Within r2SCAN+rVV10//rev-vdW-DF2, the reaction cyclo[C(C(C)(CH))CHCHC(CH2)CHCH]* → cyclo[C(CC)CHCHC(CH2)CHCH]* + CH* on Ru(0001) (remark: not checked against measurements) is found to have a reaction energy relative to isolated adsorbed species, without coadsorbate interactions of -0.23 eV. the reaction CH3C(O)2CC(C)O* → CH3C(O)O* + CC(C)O* on Mo(110) was studied in optB88-vdW//rev-vdW-DF2 (remark: not checked against measurements), where its reaction energy relative to isolated adsorbed species, without coadsorbate interactions equals -0.03 eV.